DFT results

Calculations on the reaction SiH2Cl2(g) → SiHCl2* + H* (dissociative adsorption) at two bonded surface atoms (bare Ge and bare Ge) on otherwise H-covered Si(110) (1.25 nm² cell) with transition-state theory on HSE06-D3(BJ)//r2SCAN+rVV10 with a ωB97M-V cluster correction (remark: r2SCAN+rVV10 missed its lab check on barriers) yield a log10 of the rate constant of crossing the barrier in s⁻¹ (from the adsorbed state, 800 °C) of 7.9 and a log10 of the rate constant of crossing the barrier in s⁻¹ (from the adsorbed state, 1000 °C) of 8.5.
Calculations on the reaction SiH4(g) → SiH3* + H* (dissociative adsorption) at the two atoms of one dimer (bare Si and bare Si) on clean strained Si(001)-(2×1), ε∥ = +3.0% (surface supercell of 2.51 nm²) with transition-state theory on r2SCAN+rVV10 (remark: this method missed its lab check on barriers) yield a log10 of the rate constant of crossing the barrier in s⁻¹ (from the adsorbed state, 800 °C) of 11.3 and a log10 of the rate constant of crossing the barrier in s⁻¹ (from the adsorbed state, 1000 °C) of 11.4.
With transition-state theory on HSE06-D3(BJ)//r2SCAN+rVV10 with a ωB97M-V cluster correction, we obtain for the reaction O-H* + SiH2I2 → O-SiHI2* + H2 (first ligand exchange) on α-cristobalite SiO2(101) at a hydroxyl coverage of 4.9 nm⁻² (one OH per silanol Si) (simulation cell of area 1.63 nm²) (remark: r2SCAN+rVV10 missed its lab check on barriers) a log10 of the rate constant of crossing the barrier in s⁻¹ (from the adsorbed state, 300 °C) of -1.8 and a log10 of the rate constant of crossing the barrier in s⁻¹ (from the adsorbed state, 400 °C) of 0.2.